PBEsol+DMFT gives the point defect Ge_Si (next to 6 Ti) in C4 Si2 Ti5 W1 [P3m1] (1 in every 8 substituted) a largest lasting moment of a d shell in the paramagnet of 0.080 μB and a largest instantaneous moment of a d shell of 1.543 μB.

r2SCAN+rVV10 predicts that Al1 Mg4 Pd1 [I422] (remark: doubtful: it includes the strain energy of another functional's geometry) has a formation energy of -0.30 eV/atom.

HSE06 hybrid DFT gives the point defect W_Nb in C2 Hf1 Nb2 [C2/m] (1 in every 14 substituted) a density of states within about 0.4 eV of the Fermi level of 0.231 states/eV per atom.

HSE06 hybrid DFT gives Hg1 Te6 Zn5 [P31m] a calculated band gap of 1.77 eV.

MACE-MPA-0 (machine-learned potential) gives Pt1 V3 Zr2 [P6_3/mmc] a formation energy of -0.37 eV/atom.

r2SCAN+rVV10 predicts that Co3 Ni1 Pt4 Se16 [P1] has a density of states within about 0.4 eV of the Fermi level of 0.288 states/eV per atom and an energy of mixing from CoPtSe4 and NiPtSe4 in the P1 structure of -5.894 meV/atom.

r2SCAN+D3(BJ)-ATM predicts that As3 B5 P1 Sb1(11-20) [R3m] (film 5.1 angstroms in thickness) (remark: doubtful) has a work function of 5.50 eV.

r2SCAN meta-GGA predicts that the point defect N_i⁰ in Te12 Th7 [P-6] (periodic cell with 38 atoms) has a density of states within about 0.4 eV of the Fermi level of 0.274 states/eV per atom.

r2SCAN meta-GGA gives In1 Pt2 Sn3 Sr2 [Cm] a density of states within about 0.2 eV of the Fermi level of 0.361 states/eV per atom.

BEEF-vdW predicts that PtSTe [C2/m] has a density of states within about 0.4 eV of the Fermi level of 0.293 states/eV per atom.

r2SCAN+D3(BJ) gives the point defect Te_S (site 1 of 3) in orpiment (arsenious sulfide) (1 in every 24 substituted) a calculated widest gap near the Fermi level of 2.007 eV and a calculated gap between filled and empty levels of 2.007 eV. As measured, undoped As2S3 (monoclinic, P21/c) has a band gap of 2.5 eV.

mBEEF gives Ge1 Hf1 Pt1(001) [Pnma] (film 11.5 angstroms in thickness) (remark: doubtful) a work function of 4.27 eV.

MACE-MPA-0+D3(BJ) (machine-learned potential) gives the point defect V_Y⁰ in Ga1 N4 Sc1 Y2 [C2/m] (32-atom supercell, referenced to the pure elements) a formation energy of 6.27 eV.

SevenNet-0+D3(BJ) (machine-learned potential) gives Sb4O2S2TeSe [Cm] a formation energy of -0.62 eV/atom.

MS1 predicts that L12 YPd3(111) [Pm-3m] (film 9.4 angstroms in thickness) has a work function of 3.97 eV.

TASK predicts that the point defect P_O in a sheet of H1 I1 O1 Pb1 (16.7% P doping) (remark: doubtful) has a net spin moment of the cell of 0.500 μB and a largest spin moment on one atom of 0.144 μB.

DFT-LDA predicts that La7YCo3 [P3] has a density of states within about 0.4 eV of the Fermi level of 1.113 states/eV per atom.

HSE03+SOC gives the point defect Sn_Pt⁰ (site 1 of 2) in a sheet of Pt3 S8 Sn1 (periodic cell with 36 atoms) an electron affinity of 4.42 eV.

HSE06 hybrid DFT predicts that Al1 Ba1 Nb1 O5 [C2/c] has a mean distance from Ba to its 7 nearest neighbours of 2.677 Å.

GGA-PBEsol gives MgPb3TeS2Se [P1] a mean electron effective mass of 0.23 m_e.

optB86b-vdW gives L12 ZrPt3 [Pm-3m] a density of states within about 0.2 eV of the Fermi level of 0.181 states/eV per atom and a mean Fermi velocity of 3.599 10⁵ m/s.

r2SCAN meta-GGA gives the (001) surface plane of thallium monochloride (TlCl) [Fm-3m] (film 19.0 angstroms in thickness) an electron affinity of 2.48 eV.

DFT-LDA predicts that Br1 Cl1 Co2 Te2 [Pmm2] (remark: doubtful) has a density of states within about 0.2 eV of the Fermi level of 0.595 states/eV per atom.

HISS predicts that the point defect Cd_Pd (next to 6 Al and 7 Pd) in Al3 Pd5 [Pbam] (5% Cd doping) has a density of states within about 0.4 eV of the Fermi level of 0.265 states/eV per atom.